crystal, symmetry, case, functional, remark, result
the aqueous equilibrium [WF5(H2O)] + F⁻ ⇌ [WF6]⁻ + H2O, -, -, PBE0-D3(BJ)/SMD//B3LYP-D4 with no outer waters, the same calculation in ωB97M-V/SMD missed its lab check; the method's mean absolute error on like measurements is 8.8 log units, log10 of the binding constant at 25 °C 24.3
gas-phase reaction e + Rh(OH) → OH⁺ + Rh + 2e, -, -, PBE0-D3(BJ)//ωB97X-D3(BJ), not checked against measurements; a ground state's spin is unsure; an atom's spin-orbit lowering may be too small, thermochemical threshold energy at 0 K 15.87 eV
otherwise H-saturated Si(110) surface, -, "band of the bend of H bonded to Ge and Si (the higher in wavenumber of 2 such; one mode per cell) at the reacting site after the step GeH3* → GeH* + H2(g) (at two bonded surface atoms (Si-GeH3 and Si-H)), slab model with a cell area of 1.3 nm²", r2SCAN+rVV10, "not checked against measurements; this method's intensities are noisy on Si and Ge, and weak ones by twofold or more; the product may have lower forms", "infrared intensity (per cell, field normal to the surface) 2.7 km/mol"
amorphous SiO2 with 4.1 OH per 100 Å² of surface, -, "reaction O-[C8H11O2Si]* + HfCl4 → O-HfCl3* + [C8H11O2Si]Cl at a full inhibitor layer of trimethoxy(phenyl)silane (bound by SiPh(OMe)3 + H* → SiC8H11O2* + CH4O; 2.1 per nm²), 1.45 nm² periodic slab model", ωB97M-V//r2SCAN+rVV10, not checked against measurements; one patch of a glass that a learned potential made; the slab has a lower form, transition-state energy (relative to the separated reactants) 0.89 eV; activation barrier (from the adsorbed state) 2.54 eV; reaction energy (from the separated reactants to the adsorbed products) 0.07 eV; reaction energy (from the separated reactants to the separated products) 0.83 eV
gas-phase dissociative ionization e⁻ + V(OiPr)3 → V(OiPr)2 + OiPr⁺ (rearranged) + 2 e⁻, -, -, ωB97M-V//ωB97X-D3(BJ), not checked against measurements, thermochemical threshold energy at 0 K 9.07 eV
O vacancy occupied by a single H atom in a-InGaZnO4, -, -, HSE06 (relaxed in HSE06), a learned potential made the glass; not checked against measurements, "standard deviation over sites of the reaction energy per H of filling the vacancy from H2 gas (charge 0 when empty and +1 when filled, Fermi level at the conduction band minimum) 0.35 eV; standard deviation over sites of the reaction energy per H of filling the vacancy from H2 gas (charge +2 when empty and +1 when filled, Fermi level at the conduction band minimum) 0.43 eV"
one adsorbed Au atom on an Cu(100) substrate, -, -, r2SCAN+rVV10, -, energy change on exchange with a surface atom 0.202 eV
"θ-CuAl2(001), Al-terminated: cyclo[CH2CH2CH2CH2CH2CH2CH2CH2]* → cyclo[CH2CH2CH2CH2CH2CH2CH2CH]* + H*", -, -, RPBE//rev-vdW-DF2, "the reactant is unbound in this method, so this means little", activation barrier from the adsorbed reactant 1.68 eV
"H_i defect in amorphous In-Ga-Zn oxide, cation ratio In:Ga:Zn = 4:2:3", -, mean over samples, HSE06 (relaxed in HSE06) + transition-state theory with r2SCAN prefactors, "a learned potential made the glass; the activation energy is too high, to judge by measurements", "log10 of the defect's diffusivity in cm²/s (charge +1, at 100 °C) -20.1; log10 of the defect's diffusivity in cm²/s (charge +1, at 200 °C) -15.9; log10 of the defect's diffusivity in cm²/s (charge +1, at 300 °C) -13.2; log10 of the defect's diffusivity in cm²/s (charge +1, at 400 °C) -11.4"
"PCl3 adsorbed on Ru(0001), with a quarter layer of O in hcp hollows (2×2)", -, "coverage 0.99 per nm², intact", r2SCAN+rVV10, "at best metastable, as a reacted form is lower in r2SCAN+rVV10", net Bader charge on the adsorbate -0.03 e; work function change on adsorption -0.13 eV
Ru2Si, Pnma, O on Si's site, r2SCAN + defect scattering theory, not checked against measurements, residual resistivity in the dilute limit (averaged over directions) 29.7 μΩ cm per at.%; residual resistivity in the dilute limit (along a) 33.2 μΩ cm per at.%; residual resistivity in the dilute limit (along b) 18.4 μΩ cm per at.%; residual resistivity in the dilute limit (along c) 37.3 μΩ cm per at.%
gas-phase dissociative ionization e⁻ + SiH3(OtBu) → SiH3 + OtBu⁺ (rearranged) + 2 e⁻, -, -, PBE0-D3(BJ)//ωB97X-D3(BJ), not checked against measurements, thermochemical threshold energy at 0 K 10.38 eV
gas-phase reaction TaBr5 + HF → TaFBr4 + HBr, -, -, transition-state theory on ωB97M-V//PBE0-D3(BJ), not checked against measurements; the reactants first form a complex; the barrier from the reactants' complex may be much higher, log10 of the rate per molecule in s⁻¹ under 100 Pa of the co-reactant (200 °C) 2.9; log10 of the rate per molecule in s⁻¹ under 100 Pa of the co-reactant (300 °C) 2.9; log10 of the rate per molecule in s⁻¹ under 100 Pa of the co-reactant (400 °C) 3.0
"thermal ALD of CoSi2 on Si-terminated CoSi2(111) from Co(iPr-amd)2, then SiHCl3, then H2", -, "doses: 10 Pa for 2 s then 100 Pa for 10 s then 100 Pa for 10 s, with 5 s purges, iPr-amd: N,N'-diisopropylacetamidinate", a mean-field microkinetic model on rev-vdW-DF2 (worse than guessing on published processes), "this model missed its lab check; growth from the precursor alone may be false; the precursor already loosens a ligand as it lands; the model has no sink for the precursor's carbon, so any that stays limits growth; saturation is unsure, as dense layers rebuild the surface; no growth of CoSi2, with solid Si3N4 favoured; that may be false, as this functional puts deposition too far uphill; not yet steady", net Co growth per cycle (200 °C) 0.019 atoms/nm²; net Si growth per cycle (200 °C) 0.087 atoms/nm²
amorphous HfO2 with 6.7 OH per 100 Å² of surface, -, "tetrakis(dimethylamido)hafnium adsorbed on a full inhibitor layer of pivalic acid (bound by tBuCOOH + OH* → C5H9O2* + H2O; 3.3 per nm²), 1.19 nm² periodic slab model", ωB97M-V//r2SCAN+rVV10, not checked against measurements; one patch of a glass that a learned potential made, molecular adsorption energy (negative if bound) -0.72 eV
O_i at the fcc Rh asymmetric Σ75 (3 -4 0)/(2 -11 10) GB (52.2° misorientation), -, "MLFF-screened site, rank 20 out of 164 counting from the most stable, areal solute concentration 0.92 atoms/nm²", DFT-PBEsol, not checked against measurements; the solute changed the boundary's structure, segregation energy from its most stable site in bulk Rh (negative if bound) -1.51 eV